Computed values

With HSE06, we obtain for V_O⁰ (next to 4 Ga) in ordered Mg₀.₅Zn₀.₅Ga₂O₄ (space group R3m) (cell size N_atoms = 28) a mean radial displacement of the defect's first coordination shell (positive outward) of -0.024 Å and a max. displacement of host atoms of 0.175 Å.
Calculations on Bi_Ba in cubic BZO (space group Pm-3m) (1 in every 8 substituted) with DD-RSH-CAM (remark: doubtful: the run may have ended in a false, metastable or unconverged electronic or spin state) yield a calculated widest gap in the density of states around EF of 5.517 eV, a calculated highest occupied to lowest unoccupied eigenvalue gap of 0.000 eV, a total spin moment per cell of 0.250 μ_B and a maximum local spin moment of 0.059 μ_B. When undoped BaZrO3 (cubic perovskite, Pm-3m) is measured, the band gap is 5.3 eV.
With PBEsol, we obtain for V_Cu⁰ (site 3 of 3) in Ba₂Cu₄GeSb₃ (space group P-4m2) (cell size N_atoms = 30) a DOS within ~0.4 eV of EF of 0.376 states/eV per atom.
With r2SCAN+SOC, we obtain for Zr_Ti (site 2 of 3) in HfTi₆SiC₄ (space group P-6m2) (1 in every 24 substituted) (remark: doubtful: it includes the strain energy of another functional's geometry) a ΔE_sub of 0.26 eV.
Calculations on the (100) facet of MnFeSn₄ (space group I422) (12.9 Å thick layer) with HISS (remark: doubtful) yield a work function of 4.42 eV.
Calculations on the (11-20) facet of Al₂BPAs₂ (space group P3m1) (3.7 Å thick layer) with PBEsol yield an E_surf of 0.41 J/m^2.
Calculations on Ti₄FeNi (space group P4/mmm) with r2SCAN+rVV10 yield a formation energy per atom of -0.20 eV per atom.
Calculations on the (110) facet of MnFeAs (space group F-43m) (9.6 Å thick layer) with LDA (remark: doubtful) yield a magnetic moment per atom of 0.58 μB per atom.